Computed values

With DFT-r2SCAN, we obtain for Ti4AlGe7 in I-4m2 a ⟨V_Bader⟩(Ti) of 10.8 Å3, a ⟨V_Bader⟩(Al) of 10.5 Å3 and a ⟨V_Bader⟩(Ge) of 19.6 Å3.

With DFT-r2SCAN, we obtain for AgPt₂Ca₂ in No. 15 a ⟨V_Bader⟩(Ca) of 13.7 Å3, a ⟨V_Bader⟩(Pt) of 28.0 Å3 and a ⟨V_Bader⟩(Ag) of 23.9 Å3.

Calculations on CsV3O8 in P21/m with DFT-r2SCAN yield a ⟨V_Bader⟩(Cs) of 36.0 Å3, a ⟨V_Bader⟩(V) of 6.8 Å3 and a ⟨V_Bader⟩(O) of 15.0 Å3.

With DFT-r2SCAN, we obtain for Tl2Ti3O7 in P21/m a ⟨V_Bader⟩(Tl) of 29.0 Å3, a ⟨V_Bader⟩(Ti) of 7.0 Å3 and a ⟨V_Bader⟩(O) of 13.7 Å3.